RuRhNi2 (I-4m2) was studied in GGA-PBEsol, where its calculated band-gap energy equals 0.00 eV.

Within r2SCAN meta-GGA, substitutional Au on the Ag site in hexagonal Pt3Ag (P-6m2) (1 in 9) is found to have a lattice parameter a of 2.761 Å, a lattice constant c of 9.514 Å, an average nearest-neighbor distance at the 12-coordinate dopant site of 2.826 Å and a lattice volume change on a per-atom basis of 0.104 %.

Within vdW-DF3-opt1, the tetragonal CuInSn2 (110) surface (P4/mmm) (11.3 Å film) is found to have a workfunction of 4.25 eV.

Within rev-vdW-DF2, tetragonal Nb3Si2 (P4/mbm) is found to have a N(E) within ~0.4 eV of E_F of 0.600 states/eV per atom.